With r2SCAN, we obtain for the recoil ejection of InF from the surface of initially bare amorphous InGaZnO4 surface modified by 3.4 added HF per nm² (recoil group: whole InF, direction: outward normal, In-O bonds to surface: 4, depth of group's In below highest atom: 1.92 Å, cell: 1.16 nm², temperature: 0 K) (remark: a learned potential made the glass) a mean d_In-O to the surface prior to the kick of 2.15 Å, an In-F bond length within the group before the kick of 2.05 Å, a group Bader charge q_Bader before recoil of 1.23 e, an initial Bader charge of the In recoil atom of 1.99 e and an average QTAIM charge of the O atoms directly bonded to it before the impulse of -1.27 e.